Simulation summary

With PBEsol+DMFT, we obtain for hexagonal TiCoAl [P-62m] a largest lasting moment of a d shell in the paramagnet of 0.263 μB, a largest instantaneous moment of a d shell of 1.615 μB and a mass enhancement of the quasiparticles of 1.440. Calculations on tetragonal YZr2Co3 [P4/mmm] with PBEsol+DMFT yield a largest lasting moment of a d shell in the paramagnet of 0.436 μB, a largest instantaneous moment of a d shell of 1.481 μB and a mass enhancement of the quasiparticles of 1.617. Calculations on rhombohedral TlCrF6 [R-3] (ε_biax = +1.5% in the (0001) plane, all other strains zero) with PBEsol+DMFT yield a largest lasting moment of a d shell in the paramagnet of 2.927 μB and a largest instantaneous moment of a d shell of 3.019 μB. Calculations on tetragonal VRuFe2 [P4/mmm] with PBEsol+DMFT yield a largest lasting moment of a d shell in the paramagnet of 0.830 μB, a largest instantaneous moment of a d shell of 1.974 μB and a mass enhancement of the quasiparticles of 1.947. Calculations on rhombohedral VP2S6 [R3] with PBEsol+DMFT yield a largest lasting moment of a d shell in the paramagnet of 1.194 μB, a largest instantaneous moment of a d shell of 1.978 μB and a mass enhancement of the quasiparticles of 2.146. With PBEsol+DMFT, we obtain for orthorhombic MoPt2 [Immm] (biaxial ε∥ = +1%, (010) plane) a largest lasting moment of a d shell in the paramagnet of 0.144 μB, a largest instantaneous moment of a d shell of 1.793 μB and a mass enhancement of the quasiparticles of 1.083. With PBEsol+DMFT, we obtain for monoclinic Mg2CrTaN4 [P2/m] (-0.75% uniaxial deformation along [100]) a largest lasting moment of a d shell in the paramagnet of 2.829 μB and a largest instantaneous moment of a d shell of 3.057 μB. With PBEsol+DMFT, we obtain for tetragonal VNi [P4/mmm] (+0.5% uniaxial deformation along [001]) a largest lasting moment of a d shell in the paramagnet of 0.244 μB, a largest instantaneous moment of a d shell of 1.909 μB and a mass enhancement of the quasiparticles of 1.394. With PBEsol+DMFT, we obtain for VPtGa [Cmcm] (-4.5% uniaxial strain along [010], other dimensions held) a largest lasting moment of a d shell in the paramagnet of 0.979 μB, a largest instantaneous moment of a d shell of 2.130 μB and a mass enhancement of the quasiparticles of 1.833. Calculations on orthorhombic MoCo5Pt6 [Immm] (under 6 GPa pressure) with PBEsol+DMFT yield a largest lasting moment of a d shell in the paramagnet of 1.397 μB, a largest instantaneous moment of a d shell of 1.809 μB and a mass enhancement of the quasiparticles of 2.457. Calculations on La2Mn2O5 [Pbam] (on the lattice of La2Cu2O5) with PBEsol+DMFT yield a largest lasting moment of a d shell in the paramagnet of 4.553 μB and a largest instantaneous moment of a d shell of 4.605 μB. Calculations on orthorhombic W5Ni [Cmmm] with PBEsol+DMFT yield a largest lasting moment of a d shell in the paramagnet of 0.089 μB, a largest instantaneous moment of a d shell of 1.072 μB and a mass enhancement of the quasiparticles of 1.092. Calculations on Sc2TiZnN [P4/mmm] (-1.5% uniaxial strain along [001]) with PBEsol+DMFT yield a largest lasting moment of a d shell in the paramagnet of 0.223 μB, a largest instantaneous moment of a d shell of 1.617 μB and a mass enhancement of the quasiparticles of 1.165. With PBEsol+DMFT, we obtain for B19 TiPt [Pmma] a largest lasting moment of a d shell in the paramagnet of 0.218 μB, a largest instantaneous moment of a d shell of 1.614 μB and a mass enhancement of the quasiparticles of 1.205. Calculations on AlB2-type TiB2 (+1.12% shear deformation between [1-100] and [11-20]) with PBEsol+DMFT yield a largest lasting moment of a d shell in the paramagnet of 0.029 μB, a largest instantaneous moment of a d shell of 1.550 μB and a mass enhancement of the quasiparticles of 1.085. With PBEsol+DMFT, we obtain for LaNiO3 [Imma] a largest lasting moment of a d shell in the paramagnet of 0.529 μB, a largest instantaneous moment of a d shell of 1.338 μB and a mass enhancement of the quasiparticles of 2.570. Calculations on cubic NbC [F-43m] with PBEsol+DMFT yield a largest lasting moment of a d shell in the paramagnet of 0.077 μB, a largest instantaneous moment of a d shell of 1.616 μB and a mass enhancement of the quasiparticles of 1.070. Calculations on Ti4CrN4 [I4/m] (+3.6% biaxial strain in the (001) plane) with PBEsol+DMFT yield a largest lasting moment of a d shell in the paramagnet of 2.487 μB and a largest instantaneous moment of a d shell of 3.004 μB. With PBEsol+DMFT, we obtain for CoPtAs [P4/nmm] (on the lattice of CoNiAs) a largest lasting moment of a d shell in the paramagnet of 0.050 μB, a largest instantaneous moment of a d shell of 1.318 μB and a mass enhancement of the quasiparticles of 1.161. Calculations on Fe3Co2Sn3 [R3m] (at 3 GPa) with PBEsol+DMFT yield a largest lasting moment of a d shell in the paramagnet of 2.504 μB and a largest instantaneous moment of a d shell of 2.703 μB. Calculations on orthorhombic Co2PtAl4 [Imm2] with PBEsol+DMFT yield a largest lasting moment of a d shell in the paramagnet of 0.202 μB, a largest instantaneous moment of a d shell of 1.367 μB and a mass enhancement of the quasiparticles of 1.337. With PBEsol+DMFT, we obtain for cubic Rb2NbCl6 [Fm-3m] a largest lasting moment of a d shell in the paramagnet of 0.909 μB and a largest instantaneous moment of a d shell of 1.593 μB. Calculations on hexagonal BaCo2Ge [P63/mmc] (under 3 GPa pressure) with PBEsol+DMFT yield a largest lasting moment of a d shell in the paramagnet of 0.453 μB, a largest instantaneous moment of a d shell of 1.412 μB and a mass enhancement of the quasiparticles of 1.718. With PBEsol+DMFT, we obtain for PdPtSe2O6 [P-1] (-1% uniaxial strain along [001]) a largest lasting moment of a d shell in the paramagnet of 0.011 μB and a largest instantaneous moment of a d shell of 0.800 μB.